DFT results

Compound; Theory; Remark; Result
CuAu(101) on MoN(10−11) (δ-MoN structure); r2SCAN+rVV10; -; "W_sep 2.72 J/m²; work of adhesion W_ad (at most 2γ_metal) 2.72 J/m²; interfacial spacing d 1.90 Å"
AlInP2(100) (P-4m2) [zincblende (110)] on BaTiO3(110) (P4mm); r2SCAN+rVV10; -; "W_sep 1.70 J/m²; shortest distance across the interface 1.82 Å; interfacial dipole shift 2.26 eV"
MoSi2(110) (I4/mmm) on LaPd3(111) (Pm-3m); r2SCAN+rVV10; -; "W_sep 2.77 J/m²; shortest distance across the interface 2.40 Å; Φ(film) − Φ(substrate) 0.46 eV"
Pmn21 AgCu2PS4(010) on I4/mmm Sr3Ti2O7(001); r2SCAN+rVV10; -; "W_sep 0.54 J/m²; shortest distance across the interface 1.79 Å; interfacial dipole shift 1.37 eV"
Ir(111) (Fm-3m) on Nb2O5(100) (C2/c); r2SCAN+rVV10; this method failed a lab check: work of separation; W_sep 1.69 J/m²
MgS(100) (Fm-3m) on TiNiSn(100) (F-43m); r2SCAN+rVV10; -; "W_sep 1.22 J/m²; shortest distance across the interface 2.32 Å; interfacial dipole shift -0.87 eV"
ZnF2(100) covered by Au(111); r2SCAN+rVV10; this method failed a lab check: a work of adhesion's change between two substrates; "W_sep 0.39 J/m²; work of adhesion W_ad (at most 2γ_metal) 0.39 J/m²; equilibrium contact angle 133 degrees"
IrO2(100) covered by Pt3Sn(111); r2SCAN+rVV10; this method failed its lab check; "W_sep 2.25 J/m²; work of adhesion W_ad (at most 2γ_metal) 2.25 J/m²; equilibrium contact angle 71 degrees"
ZnSnAs2(101) (I-42d) on ZnSnP2(101) (I-42d), coincidence cell 3; r2SCAN+rVV10; -; "W_sep 1.80 J/m²; minimum film–substrate interatomic distance 2.34 Å; potential step due to the interface dipole -0.12 eV"
TiW(100) (Fd-3m) [bcc (100)] on Pb(100) (Fm-3m); r2SCAN+rVV10; -; "W_sep 2.36 J/m²; shortest distance across the interface 2.87 Å; Φ(film) − Φ(substrate) 0.06 eV"
Co(111) (Fm-3m) on MoP(10-11) (P-6m2); r2SCAN+rVV10; -; "W_sep 4.13 J/m²; shortest distance across the interface 2.32 Å; Φ(film) − Φ(substrate) 0.88 eV"
P4/mmm MnPd(101) on P-1 Mg2V2O7(001); r2SCAN+rVV10; this method failed a lab check: work of separation; W_sep 1.05 J/m²
KSmS2(10-11) (R-3m) on CaCO3(10-14) (R-3c); r2SCAN+rVV10; -; "W_sep 0.51 J/m²; shortest distance across the interface 2.40 Å; interfacial dipole shift -0.43 eV"
P21/c SrNb2O6(101) on P63mc CdSe(10-10); r2SCAN+rVV10; -; "W_sep 0.49 J/m²; shortest distance across the interface 2.26 Å; interfacial dipole shift -0.45 eV"
Ir2P(100) (Fm-3m) on Ta2N(0001) (P-31m); r2SCAN+rVV10; -; "W_sep 6.93 J/m²; shortest distance across the interface 2.55 Å; Φ(film) − Φ(substrate) 0.39 eV"
Hf(0001) (P63/mmc) on CdS(0001)A (P63mc); r2SCAN+rVV10; this method failed a lab check: work of separation; W_sep 2.93 J/m²